- bare W(110), surface W atom (bonded to H and 10 W, and to C of the adsorbate; level with the adsorbate-free surface's top heavy atom) beside reacted Ta(NMe2)5 (split into C8H24N4Ta (on W) and C2H6N (on W)), coverage 0.88 per nm²: r2SCAN+rVV10 (remark: other products may be lower) W-H bond distance 2.19 Å, smallest bond length d(W–W) 2.68 Å, maximum W–W bond length 3.23 Å, substrate–adsorbate bond distance d(W–C) 2.63 Å